DFT results

| Crystal | Symmetry | System | Theory | Remark | Result |
|---|---|---|---|---|---|
| Er2Ni2In | P4/mbm | - | r2SCAN | 4f moments left out | net magnetization 0.00 Bohr magnetons per atom |
| CuGa2AsTe2 | I-4m2 | (001) surface | r2SCAN | - | valence band maximum below the vacuum level 4.66 eV |
| Ba2Hg3Sn | Cm | - | r2SCAN+rVV10 | - | net magnetization 0.00 Bohr magnetons per atom |
| TeSe5 | C2 | - | strained cells' stresses (r2SCAN+rVV10) | - | longitudinal modulus CL as entered in AMSET 38 GPa |